DFT results

formula, case, method, remark, result
short-circuited TiN(111)/Hf0.5Zr0.5O2(001)/TiN(111) capacitor with a polar Pca2_1 film and Ti-terminated electrodes, "8 cation planes thick, ordered alloy, rock-salt TiN strained to fit the film, abrupt single-domain model, polarization counted from cubic fluorite, polarized from bottom to top, with one O vacancy between cation planes 1 and 2 from the bottom, on a site that is threefold in the bulk, one per 79 Å², neutral cell", PBEsol on r2SCAN+rVV10 geometries, not checked against measurements; the film became distorted at an interface, "vacancy formation energy (relative to O2 at 0 K, uncorrected) 5.87 eV"
"shorted Hf0.5Zr0.5O2-based FeCAP (Pca21 phase, (111) orientation) with Rh(111) electrodes", "6 cation planes thick, ordered alloy, fcc Rh strained to fit the film, abrupt single-domain model, polarization counted from cubic fluorite, polarized from bottom to top, with one O vacancy just under cation plane 2 from the bottom (by its place in the cubic fluorite), on a site that is threefold in the bulk, one per 45 Å², neutral cell", PBEsol on r2SCAN+rVV10 geometries, not checked against measurements; the defect is spread over several sites, "vacancy formation energy (relative to O2 at 0 K, uncorrected) 4.19 eV"
(001)-oriented polar orthorhombic Hf0.5Zr0.5O2 (space group Pca2_1) between short-circuited (110)-oriented molybdenum electrodes, "8 cation planes thick, ordered alloy, bcc Mo strained to fit the film, abrupt single-domain model, polarization counted from cubic fluorite, polarized from bottom to top, with one O vacancy between cation planes 3 and 4 from the bottom, on a site that is threefold in the bulk, one per 79 Å², neutral cell", LDA on r2SCAN+rVV10 geometries, not checked against measurements; the defect is spread over several sites; includes a change in the film far from the defect, "vacancy formation energy (relative to O2 at 0 K, uncorrected) 6.32 eV"
a shorted capacitor of polar (Pca21) Hf0.5Zr0.5O2 (111) between Ru(0001) electrodes, "6 cation planes thick, ordered alloy, hcp Ru strained to fit the film, abrupt single-domain model, polarization counted from cubic fluorite, polarized from bottom to top, with one O vacancy just under cation plane 2 from the bottom (by its place in the cubic fluorite), on a site that is threefold in the bulk, one per 45 Å², neutral cell", LDA on r2SCAN+rVV10 geometries, not checked against measurements; the defect is spread over several sites, "vacancy formation energy (relative to O2 at 0 K, uncorrected) 5.22 eV"
(111)-oriented polar orthorhombic ZrO2 (space group Pca2_1) between short-circuited (0001)-oriented ruthenium electrodes, "6 cation planes thick, hcp Ru strained to fit the film, abrupt single-domain model, polarization counted from cubic fluorite, polarized from bottom to top, with one O vacancy in the outermost layer at the bottom interface, one per 46 Å², neutral cell", PBEsol with a finer k-mesh on r2SCAN+rVV10 geometries, not checked against measurements, "vacancy formation energy (relative to O2 at 0 K, uncorrected) 3.43 eV"
(001)-oriented polar orthorhombic Hf0.5Zr0.5O2 (space group Pca2_1) between short-circuited (110)-oriented iridium electrodes, "8 cation planes thick, ordered alloy, fcc Ir strained to fit the film, abrupt single-domain model, polarization counted from cubic fluorite, polarized from bottom to top, with one O vacancy in the outermost layer at the top interface, one per 79 Å², neutral cell", RPBE on r2SCAN+rVV10 geometries, not checked against measurements; includes a change in the film far from the defect, "vacancy formation energy (relative to O2 at 0 K, uncorrected) 2.91 eV"
"shorted Hf0.5Zr0.5O2-based FeCAP (Pca21 phase, (111) orientation) with Pt(111) electrodes", "6 cation planes thick, ordered alloy, fcc Pt strained to fit the film, abrupt single-domain model, polarization counted from cubic fluorite, polarized from bottom to top, with one O vacancy just under cation plane 2 from the bottom (by its place in the cubic fluorite), on a site that is threefold in the bulk, one per 45 Å², neutral cell", RPBE on r2SCAN+rVV10 geometries, not checked against measurements; an electrode reconstructed; the defect is spread over several sites, "vacancy formation energy (relative to O2 at 0 K, uncorrected) 3.32 eV"
short-circuited RuO2(100)/Hf0.5Zr0.5O2(001)/RuO2(100) capacitor with a polar Pca2_1 film and O-terminated electrodes, "8 cation planes thick, ordered alloy, rutile RuO2 strained to fit the film, abrupt single-domain model, polarization counted from cubic fluorite, polarized from bottom to top, with one O vacancy in the outermost layer at the top interface, one per 79 Å², neutral cell", PBEsol on r2SCAN+rVV10 geometries, not checked against measurements; an energy is sensitive to spin; the film became distorted at an interface, "vacancy formation energy (relative to O2 at 0 K, uncorrected) 2.86 eV"
a shorted capacitor of wurtzite Al0.67Sc0.33N (0001) between Si-ended NiSi2(111) electrodes, "8 cation planes thick, ordered alloy with zigzag chains of the rarer cation, fluorite-type NiSi2 strained to fit the film, abrupt single-domain model, polarized from bottom to top, with one N vacancy in the outermost layer at the bottom interface, one per 83 Å², neutral cell", RPBE on r2SCAN+rVV10 geometries, not checked against measurements, "vacancy formation energy (relative to N2 at 0 K, uncorrected) 1.99 eV"
short-circuited TaN(111)/Hf0.5Zr0.5O2(001)/TaN(111) capacitor with a polar Pca2_1 film and Ta-terminated electrodes, "8 cation planes thick, ordered alloy, rock-salt TaN strained to fit the film, abrupt single-domain model, polarization counted from cubic fluorite, polarized from bottom to top, with one O vacancy in the outermost layer at the top interface, one per 79 Å², neutral cell", LDA on r2SCAN+rVV10 geometries, not checked against measurements; an electrode reconstructed, "vacancy formation energy (relative to O2 at 0 K, uncorrected) 4.82 eV"
metal-ferroelectric-metal stack of (001)-oriented Pca2_1 Hf0.5Zr0.5O2 and Si-terminated MoSi2(001) at zero bias, "8 cation planes thick, ordered alloy, tetragonal MoSi2 strained to fit the film, abrupt single-domain model, polarization counted from cubic fluorite, polarized from bottom to top, with one O vacancy in the outermost layer at the bottom interface, one per 53 Å², neutral cell", LDA on r2SCAN+rVV10 geometries, not checked against measurements, "vacancy formation energy (relative to O2 at 0 K, uncorrected) 4.41 eV"
a shorted capacitor of polar (Pca21) Hf0.5Zr0.5O2 (001) between IrAl(110) electrodes, "8 cation planes thick, ordered alloy, CsCl-type IrAl strained to fit the film, abrupt single-domain model, polarization counted from cubic fluorite, polarized from bottom to top, with one O vacancy in the outermost layer at the bottom interface, one per 79 Å², neutral cell", PBEsol with a finer k-mesh on r2SCAN+rVV10 geometries, not checked against measurements, "vacancy formation energy (relative to O2 at 0 K, uncorrected) 3.11 eV"
metal-ferroelectric-metal stack of (001)-oriented Pca2_1 Hf0.5Zr0.5O2 and Co-terminated CoSi2(001) at zero bias, "8 cation planes thick, ordered alloy, fluorite-type CoSi2 strained to fit the film, abrupt single-domain model, polarization counted from cubic fluorite, polarized from bottom to top, with one O vacancy in the outermost layer at the top interface, one per 53 Å², neutral cell", PBEsol on r2SCAN+rVV10 geometries, not checked against measurements; the electrode is strained by up to 5.1%, "vacancy formation energy (relative to O2 at 0 K, uncorrected) 4.69 eV"